Q: What does r2SCAN+rVV10 with HSE06 band edges give for Ta2O5(100) with a hexagonal CuAlO2(11-20) overlayer?
A: The Ev(film) - Ev(substrate) is 2.80 eV and the Ec(film) - Ec(substrate) is 1.61 eV.

Task: estimate the r2SCAN result for a crystalline Ta3Ir/a-HfO2 stack, interfacial oxygen 4.5 nm⁻² (remark: a learned potential made the glass; this method failed its lab check).
Answer: effective workfunction Φ_eff 3.980 eV